Calculated properties

We ran r²SCAN molecular dynamics on a primary Mg recoil in cubic MgO in Fm3̄m (6 O nearest neighbours, 184-atom supercell at 0 K, initial velocity ~3° from [211] and 37° from the vector to one of those neighbours, aimed to miss the O atom 3.5 Å ahead by 1.1 Å) (remark: this method missed its lab check in oxides) and found that its displacement threshold energy Ed for creating a stable defect of any kind is 53.8 eV and its displacement threshold energy Ed for creating a Frenkel pair of any atom is 53.8 eV.

When gaseous BH2I (name: iodoborane) is calculated with r²SCAN-D4//ωB97X-D3(BJ) (remark: this method's mean absolute error is over its lab check's limit), the vertical ionization energy is 9.78 eV.

We ran r2SCAN meta-GGA on Y-doped InGaZnO₄ (R3m, 6.25% of Ga sites, 7.7×10²⁰ cm⁻³) (layered Ga/Zn ordering, periodically repeated neutral impurities, r2SCAN lattice of the pure host crystal, spin-orbit coupling not included) (remark: not checked against measurements) and found that its ratio of free-carrier concentration in the host bands to dopant concentration is 0.00.

We ran optB88-vdW//rev-vdW-DF2 on PO* → O* + P* on Si-terminated TiSi₂(111) in the C54 structure (remark: the same calculation in rev-vdW-DF2 missed its lab check) and found that its Ea from the adsorbed reactant is 0.17 eV.

When the reaction SbH3(g) → SbH2* + H* (dissociative adsorption; SbH2 goes to the Ge atom and H to the Si atom) at neighbouring atoms of two dimers in one row (bare Si and bare Ge) on unpassivated, adsorbate-free Si(001) surface, 2×1 (cell cross-section 2.36 nm² parallel to the surface) is calculated with r²SCAN+rVV10 (remark: the adsorbed state is at another site), the ZPE correction to the adsorption energy of the unreacted adsorbed state is 0.06 eV.

We ran HSE06-D3(BJ)//r²SCAN+rVV10 on the reaction O-H* + HfCl4 → O-HfCl3* + HCl at a full inhibitor layer of aniline (bound by aniline + OH* → C6H6N* + H2O; 2.3 per nm²), less one molecule per cell, on hydroxylated (1̄11) surface of monoclinic ZrO₂, with 4.5 bridging OH groups per nm² (cell footprint 1.33 nm²) (remark: not checked against measurements; from a constrained structure, not a true saddle; the true top may be higher) and found that its ETS − E(separated reactants) is -2.28 eV, its ΔE‡ (from the adsorbed state) is 1.00 eV and its ΔE‡ shift of the TS level by the inhibitor (inhibited − uninhibited, best site on each) is 0.53 eV.

We ran r²SCAN+rVV10 on the reaction Y-O + H2O → Y-OH + H-O of one molecule with one Y-O bond in amorphous Y2Si2O7 (at one 2.31 Å bond picked as typical, with the attacked Y bonded to 7 O, and the leaving O to 1 Si and 2 Y at angles of 87° and 127° to the bond) (remark: this method missed its lab check on reaction energies; a learned potential made the glass; other bonds change too; the search is unsure in glasses with a metal; the attacked bond doesn't fully break) and found that its product-state energy with the free molecule plus empty glass as the zero of energy (negative = more stable) is -0.03 eV.

When an O atom (bonded to 2 In, 1 Ga and 1 Zn; 3.53 Å from the defect) at an O vacancy (charge 0; the missing O was bonded to 1 In and 3 Ga; nearest metals Ga at 1.8 Å, Ga at 2.3 Å, Ga at 2.3 Å, In at 2.4 Å and Ga at 3.6 Å) in amorphous InGaZnO₄ (a-InGaZnO₄) is calculated with HSE06 on r²SCAN geometries (remark: such values missed their lab check; a learned potential made the glass; it may ionize in a larger cell), the C_Q(¹⁷O) is -3.02 MHz.

We ran CCSD(T)//ωB97X-D3(BJ) on the gas-phase ion-pair formation e⁻ + AlMe(iBu) → Al(iBu)⁺ + CH3⁻ + e⁻ (remark: not checked against measurements) and found that its Eth (thermochemical, 0 K) is 9.15 eV.

We ran HSE06 hybrid DFT on P42/nmc Hf₀.₅Zr₀.₅O₂ containing 6.25 cation% Al, 6.25 cation% Ga and compensating vacancies on 3.12% of O sites (cell and ions relaxed to zero stress, single Hf₁₄Zr₁₄Al₂Ga₂O₆₂ SQS cell) (remark: not checked against measurements; the tetragonal cell is distorted, and is tetragonal only on average) and found that its pseudocubic lattice parameter, shortest axis is 5.038 angstrom, its intermediate-length cell edge in the pseudocubic setting is 5.085 angstrom and its longest edge of the pseudocubic cell is 5.224 angstrom.

We ran transition-state theory on optB88-vdW//r²SCAN+rVV10 on the reaction O-H* + Hf(OtBu)4 → O-Hf(OtBu)3* + tBuOH (Hf(OtBu)4 = tetrakis(tert-butoxo)hafnium) on amorphous Ta₂O₅ surface bearing 4.7 OH groups per nm² (1.27 nm² slab cell, gas phase at 10 Pa) (remark: not checked against measurements; one patch of a glass that a learned potential made; the slab has a lower form) and found that its Ea,des of the gaseous product at 250 °C (Arrhenius) is 0.94 eV and its log10 of the rate coefficient for desorption of the gaseous product in s⁻¹ at 250 °C is 10.0.

We ran r²SCAN+rVV10 on yttrium-doped monoclinic Hf₀.₅Zr₀.₅O₂, S.G. P21/c, 6.25% cation-site doping, O-site vacancies 1.56% compensating and 1.56% uncompensated (cell and ions relaxed to zero stress, single Hf₁₅Zr₁₅Y₂O₆₂ SQS cell) (remark: not checked against measurements; a structure wasn't relaxed in its final electronic state) and found that its pseudocubic lattice parameter, shortest axis is 5.138 angstrom, its intermediate-length cell edge in the pseudocubic setting is 5.213 angstrom and its longest edge of the pseudocubic cell is 5.299 angstrom.